First-principles data

Ru on the W site at the (112)[1$\bar{1}$0] symmetric tilt grain boundary in C11b WSi$_2$ (substituting on the most compressed W site, one solute atom per 0.82 nm²) was studied in r2SCAN (remark: not checked against measurements), where its segregation energy from a substitutional site in bulk WSi2 (negative if bound) equals -0.39 eV.